Computed values

- Au2GaSn2 (space group Cmc2_1), (110) slab, 8.1 Å film: DFT-HSE06 electronic DOS in a window of about ±0.2 eV centered on the Fermi energy 0.313 states/eV per atom
- MgSc2Ru4Al (space group P4/mmm), neutral Al vacancy, 32-atom cell: DFT-r2SCAN average outward movement of the atoms coordinating the defect site -0.311 Å, maximum host-atom displacement 0.343 Å
- Ba3Mg4La (space group P4/mmm), (110) slab, 5.9 Å film: DFT-r2SCAN electronic DOS in a window of about ±0.2 eV centered on the Fermi energy 1.250 states/eV per atom
- Y3PdCu2 (space group P4/mmm), (110) surface, 7.3 Å film: r2SCAN+rVV10 electronic DOS in a window of about ±0.2 eV centered on the Fermi energy 0.781 states/eV per atom
- BeP2 (space group P41212), (001) surface, 8.5 Å film: HSEsol E_vac − E_CBM 4.00 eV
- ZrTa2Ir2Ga2 (space group R-3m), (10-11) slab, 3.7 Å film: DFT-r2SCAN work function 4.63 eV
- SrBiFeTiO6 (space group R3): DD-r2SCANH (remark: not the ground state) calculated max. energy gap near EF 3.424 eV, calculated energy gap between occupied and unoccupied states 3.424 eV, largest on-site spin moment 4.130 Bohr magnetons
- Cs6TaNbPo8 (space group P-43m): DFT-PBEsol harmonic mean of the directional hole effective masses 0.857 mₑ, ΔH_mix relative to Cs3TaPo4 (I-43m) and Cs3NbPo4 (I-43m) 0.021 meV per atom
- MgHf2O5 (space group Cmcm), (001) slab, 10.4 Å film: DFT-r2SCAN E_vac − E_CBM 1.47 eV
- ordered Ta0.5Nb0.5Mo3 (space group P4/mmm), W at the Nb position, 1 in 4: DFT (LDA) (remark: doubtful: it includes the strain energy of another functional's geometry) substitutional energy 0.16 eV
- YHfGe (space group P4/nmm): HSE12s electronic DOS in a window of about ±0.4 eV centered on the Fermi energy 0.588 states/eV per atom
- Mg2AgInSe4 (space group Cm), (010) slab, 6.4 Å film: DFT-HSE06 E_vac − E_CBM 3.99 eV